Q: What does DFT-PBEsol give for Sc2AlGaO6 (space group R3)?
A: The density is 4.600 g/cm³, the mean distance to the nearest neighbour is 1.938 Å, the lattice constant a is 5.123 Å, the lattice constant c is 13.47 Å, the mean distance from Al to its 6 nearest neighbours is 1.932 Å and the mean distance from Ga to its 6 nearest neighbours is 2.014 Å.

Q: What does DFT (r2SCAN) give for In2Al8P5As5 (space group Cm)?
A: The density is 3.584 g/cm³, the mean distance to the nearest neighbour is 2.412 Å, the lattice constant a is 20.80 Å, the lattice constant b is 3.996 Å, the lattice constant c is 11.29 Å and the β of the conventional cell is 105.7 °.

Task: estimate the DFT (r2SCAN) result for SnSiO4 (space group P321).
Answer: density 3.004 g/cm³, mean distance to the nearest neighbour 1.743 Å, lattice constant c 9.584 Å and mean distance from Sn to its 4 nearest neighbours 1.933 Å

Q: What does DFT-PBE give for Sn₃Ge₄C₃ (space group No. 8)?
A: The density is 5.962 g/cm³, the mean distance to the nearest neighbour is 2.207 Å, the lattice constant a is 12.47 Å, the lattice constant b is 3.751 Å, the lattice constant c is 9.282 Å and the β of the conventional cell is 118.8 °.

Task: estimate the DFT-PBEsol result for InGaAl₆As₈ (space group No. 1).
Answer: density 4.179 g/cm³, mean distance to the nearest neighbour 2.464 Å, lattice constant a 7.017 Å, lattice constant b 8.100 Å, lattice constant c 8.100 Å and mean distance from Ga to its 4 nearest neighbours 2.465 Å

Task: estimate the DFT-PBEsol result for Ta2NbN5 (space group Cmc21).
Answer: density 8.597 g/cm³, mean distance to the nearest neighbour 1.989 Å, lattice constant a 3.876 Å, lattice constant b 10.22 Å, lattice constant c 10.24 Å and mean distance from Ta to its 6 nearest neighbours 2.077 Å

Q: What does DFT-PBEsol give for MgZnSi₂O₆ (space group No. 23)?
A: The density is 2.855 g/cm³, the mean distance to the nearest neighbour is 1.688 Å, the lattice constant a is 5.471 Å, the lattice constant b is 9.448 Å, the lattice constant c is 10.88 Å and the mean distance from Zn to its 4 nearest neighbours is 1.942 Å.

Q: What does DFT-PBE give for Sn₂Si₃C₄Ge (space group No. 1)?
A: The density is 5.115 g/cm³, the mean distance to the nearest neighbour is 2.023 Å, the lattice constant a is 4.891 Å, the lattice constant b is 5.871 Å, the lattice constant c is 5.960 Å and the mean distance from Si to its 3 nearest neighbours is 1.951 Å.